DFT results

At the LAK on r2SCAN geometries level, an O atom (bonded to 1 In and 2 Ga; to 2 In and 1 Ga without the defect; 3.50 Å from the defect) at interstitial H (charge -1; as a hydroxyl; nearest metals In at 2.6 Å, In at 2.6 Å, Ga at 2.8 Å, Ga at 2.9 Å and In at 2.9 Å) in a-InGaO (In:Ga = 2:1) (remark: such values missed their lab check; a learned potential made the glass; it may ionize in a larger cell; metals trap two of the electrons, and in HSE06 such forms are almost never as stable as charge +1; includes a lasting rearrangement of the glass) shows a NQCC C_Q for ¹⁷O of 4.48 MHz.